Calculated properties

| Crystal | System | Method | Remark | Result |
|---|---|---|---|---|
| the gas-phase reaction AlH2(iPr-amd) → AlH2 + iPr-amd | iPr-amd: N,N'-diisopropylacetamidinate | ωB97M(2)//PBE0-D3(BJ) | not checked against measurements | ΔH_298K of reaction 513.2 kJ mol⁻¹ |
| gaseous HfCl4(CO)⁺ | doublet, cation of: carbonyltetrachlorohafnium | ωB97X-D3(BJ) | - | largest chlorine–hafnium–chlorine bond angle 122 deg |
| wurtzite GaN with Ca on 4.17% of the cation sites and Ta on 2.08% of the cation sites | stress-free, one quasi-random Ga45Ca2TaN48 cell | HSE06 | not checked against measurements | kt² 2.0 % |
| the gas-phase dissociation AuMe(PH3)⁺ → Au(PH3) + CH3⁺ | - | ωB97M-V//ωB97X-D3(BJ) | not checked against measurements | energy of dissociation at 0 K 4.64 eV |
| Hf0.5Zr0.5O2:La (6.25 cat%) in the monoclinic P21/c phase with compensating V_O on 1.56% of sites | in-plane lattice fixed to the polar phase's (111) plane at +2% biaxial strain, most stable orientation of this phase, one Hf15Zr15La2O63 special quasirandom structure | HSE06 on r²SCAN+rVV10 geometries | not checked against measurements | HOMO offset relative to the polar Pca2_1 film, with levels aligned at the anions -0.07 eV; conduction-band offset relative to the polar Pca21 film (anion-aligned) -0.03 eV |
| ionizing electron–TiF2(NH2) collision producing TiF2 + NH2⁺ + 2e in the gas phase | - | PBE0-D3(BJ)//ωB97X-D3(BJ) | not checked against measurements | reaction threshold energy from thermochemistry at 0 K 15.12 eV |
| B-doped rocksalt Al0.67Sc0.33N with 8.33% of the cation sites substituted | 0 GPa, Al28Sc16B4N48 quasirandom supercell, single configuration | r²SCAN+rVV10 | - | cell volume normalized per cation site 18.92 Å^3 |
| SiI2(CH3)2* → SiI(CH3)2* + I* on Cu(111) | - | optB88-vdW//rev-vdW-DF2 | not checked against measurements; an adsorbate has partly split | surface reaction energy ΔE, each adsorbate in its own cell -1.16 eV |